Simulation summary

* gallium(III) nitride, Ni$_{\mathrm{i}}$ defect, charge +2, spin 1, about C3v symmetry, nucleus: Ga with 4 N at 1.93 to 2.01 Å, 3.93 Å from the atom with the most spin, mean of 3 alike: PBEsol on HSE06 geometries (remark: the isotropic part lacks core polarization) isotropic ⁶⁹Ga hyperfine coupling a 9.67 MHz, axial ⁶⁹Ga hyperfine coupling b (A∥ = a + 2b) 2.11 MHz